Calculated properties

GeSb4S4 (P-3m1)
functional: r²SCAN+D4
remark: only rough, in a semimetal
middle principal plasma frequency normalised by the highest: 1

Hf₅TaFe₆ (No. 65)
functional: DFT-r2SCAN
middle principal plasma frequency normalised by the highest: 0.97
flat-surface absorptance averaged over the solar spectrum: 46 %
visible light transmittance of a film 10 nm thick: 21.7 %
plasmonic quality factor −ε_1/ε_2 at 555 nm: 0.00
power reflection coefficient at 555 nm: 49 %
absolute reflectance anisotropy between polarizations at 555 nm: 0 points

YRhGe₂ (No. 63)
functional: DFT-r2SCAN
middle principal plasma frequency normalised by the highest: 0.90
flat-surface absorptance averaged over the solar spectrum: 43 %
visible light transmittance of a film 10 nm thick: 35 %
plasmonic quality factor −ε_1/ε_2 at 800 nm: 0.209
power reflection coefficient at 800 nm: 58 %
absolute reflectance anisotropy between polarizations at 800 nm: 19 points

Hf2CoCuGe2 (P3m1)
functional: DFT-r2SCAN
remark: only rough, in a semimetal
middle principal plasma frequency normalised by the highest: 1

Ca₃Zn₃Ga₂ (No. 63)
functional: DFT-r2SCAN
middle principal plasma frequency normalised by the highest: 0.86
flat-surface absorptance averaged over the solar spectrum: 38 %
visible light transmittance of a film 200 nm thick: 0.00 %
plasmonic quality factor −ε_1/ε_2 at 555 nm: 0.47
power reflection coefficient at 555 nm: 61 %
absolute reflectance anisotropy between polarizations at 555 nm: 13 points

HoRuSi (No. 62)
functional: DFT-r2SCAN
middle principal plasma frequency normalised by the highest: 0.81
flat-surface absorptance averaged over the solar spectrum: 49 %
visible light transmittance of a film 200 nm thick: 0.00 %
plasmonic quality factor −ε_1/ε_2 at 555 nm: 0.00
power reflection coefficient at 555 nm: 46 %
absolute reflectance anisotropy between polarizations at 555 nm: 11 points

AgSn2Sb3 (Cc)
functional: DFT-r2SCAN
remark: only rough, in a semimetal
middle principal plasma frequency normalised by the highest: 0.67

CdSnSe (No. 67)
functional: r²SCAN+rVV10
middle principal plasma frequency normalised by the highest: 0.99
flat-surface absorptance averaged over the solar spectrum: 40 %
visible light transmittance of a film 200 nm thick: 0.00 %
plasmonic quality factor −ε_1/ε_2 at 555 nm: 0.12
power reflection coefficient at 555 nm: 63 %
absolute reflectance anisotropy between polarizations at 555 nm: 11 points

Mn2AgZn9 (P4/mmm)
functional: DFT-r2SCAN
middle principal plasma frequency normalised by the highest: 1
flat-surface absorptance averaged over the solar spectrum: 30 %
visible light transmittance of a film 200 nm thick: 0.00 %
plasmonic quality factor −ε_1/ε_2 at 555 nm: 0.45
power reflection coefficient at 555 nm: 67 %
absolute reflectance anisotropy between polarizations at 555 nm: 1 points

Hf4CN (I41md)
functional: r²SCAN+rVV10
middle principal plasma frequency normalised by the highest: 0.90
flat-surface absorptance averaged over the solar spectrum: 51 %
visible light transmittance of a film 10 nm thick: 35 %
plasmonic quality factor −ε_1/ε_2 at 1064 nm: 0.02
power reflection coefficient at 1064 nm: 54 %
absolute reflectance anisotropy between polarizations at 1064 nm: 16 points

Sc₂Si (No. 62)
functional: DFT-r2SCAN
middle principal plasma frequency normalised by the highest: 0.75
flat-surface absorptance averaged over the solar spectrum: 53 %
visible light transmittance of a film 10 nm thick: 24 %
plasmonic quality factor −ε_1/ε_2 at 633 nm: 0.00
power reflection coefficient at 633 nm: 45 %
absolute reflectance anisotropy between polarizations at 633 nm: 4 points

Y₆SbP₄ (No. 63)
functional: DFT-r2SCAN
middle principal plasma frequency normalised by the highest: 1
flat-surface absorptance averaged over the solar spectrum: 62 %
visible light transmittance of a film 10 nm thick: 46 %
plasmonic quality factor −ε_1/ε_2 at 633 nm: 0.00
power reflection coefficient at 633 nm: 29 %
absolute reflectance anisotropy between polarizations at 633 nm: 4 points

Ho₂FeAl₃ (No. 166)
functional: r²SCAN+rVV10
middle principal plasma frequency normalised by the highest: 0.90
flat-surface absorptance averaged over the solar spectrum: 42 %
visible light transmittance of a film 10 nm thick: 25 %
plasmonic quality factor −ε_1/ε_2 at 633 nm: 0.06
power reflection coefficient at 633 nm: 54 %
absolute reflectance anisotropy between polarizations at 633 nm: 0 points

ThCu₃ (No. 194)
functional: DFT-r2SCAN
middle principal plasma frequency normalised by the highest: 0.90
flat-surface absorptance averaged over the solar spectrum: 34 %
visible light transmittance of a film 10 nm thick: 29 %
plasmonic quality factor −ε_1/ε_2 at 633 nm: 0.54
power reflection coefficient at 633 nm: 63 %
absolute reflectance anisotropy between polarizations at 633 nm: 4 points

Co₄Ni₃ (No. 176)
functional: r²SCAN+rVV10
middle principal plasma frequency normalised by the highest: 0.99
flat-surface absorptance averaged over the solar spectrum: 29 %
plasmonic quality factor −ε_1/ε_2 at 800 nm: 0.25
power reflection coefficient at 800 nm: 67 %
absolute reflectance anisotropy between polarizations at 800 nm: 6 points

Bi8Se3 (R-3m)
functional: r²SCAN+D4
remark: only rough, in a semimetal
middle principal plasma frequency normalised by the highest: 1

BaLa3Te4 (Cmmm)
functional: r²SCAN+rVV10
middle principal plasma frequency normalised by the highest: 0.98
flat-surface absorptance averaged over the solar spectrum: 59 %
plasmonic quality factor −ε_1/ε_2 at 300 nm: 0.00

Sc3ReO (C2/m)
functional: DFT-r2SCAN
middle principal plasma frequency normalised by the highest: 0.94
flat-surface absorptance averaged over the solar spectrum: 54 %
visible light transmittance of a film 10 nm thick: 27 %
plasmonic quality factor −ε_1/ε_2 at 633 nm: 0.00
power reflection coefficient at 633 nm: 45 %
absolute reflectance anisotropy between polarizations at 633 nm: 3 points

VCu (No. 129)
functional: DFT-r2SCAN
middle principal plasma frequency normalised by the highest: 1
flat-surface absorptance averaged over the solar spectrum: 40 %
visible light transmittance of a film 10 nm thick: 15 %
plasmonic quality factor −ε_1/ε_2 at 633 nm: 0.00
power reflection coefficient at 633 nm: 60 %
absolute reflectance anisotropy between polarizations at 633 nm: 2 points

Mn₃Sn₂ (No. 62)
functional: DFT-r2SCAN
middle principal plasma frequency normalised by the highest: 0.99
flat-surface absorptance averaged over the solar spectrum: 40 %
visible light transmittance of a film 200 nm thick: 0.00 %
plasmonic quality factor −ε_1/ε_2 at 555 nm: 0.30
power reflection coefficient at 555 nm: 55 %
absolute reflectance anisotropy between polarizations at 555 nm: 2 points

Mg₄In₃ (No. 71)
functional: DFT-r2SCAN
middle principal plasma frequency normalised by the highest: 0.91
flat-surface absorptance averaged over the solar spectrum: 16 %
visible light transmittance of a film 10 nm thick: 14 %
plasmonic quality factor −ε_1/ε_2 at 633 nm: 1.26
power reflection coefficient at 633 nm: 84 %
absolute reflectance anisotropy between polarizations at 633 nm: 11 points

ScRuGe (No. 189)
functional: DFT-r2SCAN
middle principal plasma frequency normalised by the highest: 0.14
flat-surface absorptance averaged over the solar spectrum: 46 %
visible light transmittance of a film 10 nm thick: 26 %
plasmonic quality factor −ε_1/ε_2 at 633 nm: 0.00
power reflection coefficient at 633 nm: 54 %
absolute reflectance anisotropy between polarizations at 633 nm: 6 points

La₃RhPd (No. 14)
functional: DFT-r2SCAN
middle principal plasma frequency normalised by the highest: 0.88
flat-surface absorptance averaged over the solar spectrum: 43 %
visible light transmittance of a film 10 nm thick: 31 %
plasmonic quality factor −ε_1/ε_2 at 633 nm: 0.16
power reflection coefficient at 633 nm: 53 %
absolute reflectance anisotropy between polarizations at 633 nm: 2 points

Ti₂GaC MAX phase (No. 194)
functional: DFT-r2SCAN
middle principal plasma frequency normalised by the highest: 1
flat-surface absorptance averaged over the solar spectrum: 48 %
visible light transmittance of a film 200 nm thick: 0.00 %
plasmonic quality factor −ε_1/ε_2 at 555 nm: 0.00
power reflection coefficient at 555 nm: 50 %
absolute reflectance anisotropy between polarizations at 555 nm: 7 points

L10 FePd
functional: DFT-r2SCAN
middle principal plasma frequency normalised by the highest: 0.96
flat-surface absorptance averaged over the solar spectrum: 35 %
visible light transmittance of a film 10 nm thick: 23 %
plasmonic quality factor −ε_1/ε_2 at 633 nm: 0.38
power reflection coefficient at 633 nm: 63 %
absolute reflectance anisotropy between polarizations at 633 nm: 8 points

Pm₄HgS₂ (No. 194)
functional: r²SCAN+rVV10
middle principal plasma frequency normalised by the highest: 1
flat-surface absorptance averaged over the solar spectrum: 47 %
visible light transmittance of a film 10 nm thick: 36 %
plasmonic quality factor −ε_1/ε_2 at 633 nm: 0.20
power reflection coefficient at 633 nm: 52 %
absolute reflectance anisotropy between polarizations at 633 nm: 5 points

SmCdGa (No. 189)
functional: DFT-r2SCAN
middle principal plasma frequency normalised by the highest: 0.50
flat-surface absorptance averaged over the solar spectrum: 43 %
visible light transmittance of a film 10 nm thick: 16 %
plasmonic quality factor −ε_1/ε_2 at 633 nm: 0.00
power reflection coefficient at 633 nm: 53 %
absolute reflectance anisotropy between polarizations at 633 nm: 3 points

NbV₂O₇ (No. 205)
functional: DFT-r2SCAN
middle principal plasma frequency normalised by the highest: 1
flat-surface absorptance averaged over the solar spectrum: 80 %
visible light transmittance of a film 10 nm thick: 94 %
plasmonic quality factor −ε_1/ε_2 at 633 nm: 0.00
power reflection coefficient at 633 nm: 6 %
absolute reflectance anisotropy between polarizations at 633 nm: 0 points

LiZn₃Ga (No. 11)
functional: DFT-r2SCAN
middle principal plasma frequency normalised by the highest: 0.91
flat-surface absorptance averaged over the solar spectrum: 27 %
visible light transmittance of a film 200 nm thick: 0.00 %
plasmonic quality factor −ε_1/ε_2 at 555 nm: 0.47
power reflection coefficient at 555 nm: 72 %
absolute reflectance anisotropy between polarizations at 555 nm: 12 points

Pd₅SbP (No. 123)
functional: DFT-r2SCAN
middle principal plasma frequency normalised by the highest: 1
flat-surface absorptance averaged over the solar spectrum: 42 %
visible light transmittance of a film 10 nm thick: 24 %
plasmonic quality factor −ε_1/ε_2 at 633 nm: 0.00
power reflection coefficient at 633 nm: 52 %
absolute reflectance anisotropy between polarizations at 633 nm: 0 points

ScNi (Pm-3m)
functional: DFT-r2SCAN
middle principal plasma frequency normalised by the highest: 1
flat-surface absorptance averaged over the solar spectrum: 41 %
visible light transmittance of a film 10 nm thick: 50 %
plasmonic quality factor −ε_1/ε_2 at 250 nm: 0.33
power reflection coefficient at 250 nm: 52 %
absolute reflectance anisotropy between polarizations at 250 nm: 0 points

YCo₉Si₄ (No. 140)
functional: DFT-r2SCAN
middle principal plasma frequency normalised by the highest: 0.84
flat-surface absorptance averaged over the solar spectrum: 41 %
visible light transmittance of a film 200 nm thick: 0.00 %
plasmonic quality factor −ε_1/ε_2 at 555 nm: 0.12
power reflection coefficient at 555 nm: 53 %
absolute reflectance anisotropy between polarizations at 555 nm: 4 points